Formula	System	Functional	Remark	Result
elementary step *CH3I → *CH3 + *I on the Ni/Si-terminated (010) facet of NiSi in the cell setting with b < a < c	-	rev-vdW-DF2	this method missed its lab check	activation barrier relative to the adsorbed reactant 0.66 eV; transition-state level on the energy profile, with the gas-phase reactant as zero 0.00 eV
the gas-phase protolysis Ir(hfac)(CO)2 + N2H4 → Ir(NH2NH)(CO)2 + Hhfac	Hhfac: hexafluoroacetylacetone (enol), hfac: hexafluoroacetylacetonate	PW6B95-D3(BJ)//ωB97X-D3(BJ)	the same calculation in ωB97M-V missed its lab check on activation energies	H(TS) − ΣH(isolated starting reactants) at 298 K for step 2 of 2 on the singlet path 26.0 kJ/mol